First-principles data

HSE06 predicts that electrons in CsSmS2 (space group R-3m) has a Seebeck coefficient (1e+18 cm⁻³ doping, 600 K) of -605 uV/K, a Seebeck coefficient (1e+19 cm⁻³ doping, 600 K) of -407 uV/K, a Seebeck coefficient (1e+20 cm⁻³ doping, 600 K) of -216 uV/K and a Seebeck coefficient (1e+21 cm⁻³ doping, 600 K) of -70 uV/K.
r2SCAN with spin–orbit coupling gives free carriers (electrons) in tetragonal Pt5GaP (space group P4/mmm, no. 123) (remark: The undoped crystal's own electrons and holes change the coefficient by 10 μV/K or more up to 10²¹ per cm³ at 300 K, up to 10²¹ at 600 K and up to 10²¹ at 900 K, and the second set's often at heavier doping and lower temperature too. Those values hang on the overlap, and on giving electrons and holes the same relaxation time. r2SCAN can close a real gap. HSE06 gives these bands no gap) a max. power factor/τ (T = 300 K) of 0.52 ×10¹⁰ W/(m K² s), a max. power factor/τ (T = 600 K) of 1.8 ×10¹⁰ W/(m K² s) and a max. power factor/τ (T = 900 K) of 3.9 ×10¹⁰ W/(m K² s).
r2SCAN gives CoSbS (space group Pbca) a largest ω_LO among the polar modes of 367 1/cm.
r2SCAN gives α-WB (space group I41/amd) a phonon energy at 50% accumulation of the 77 K electrical resistivity of 18 meV.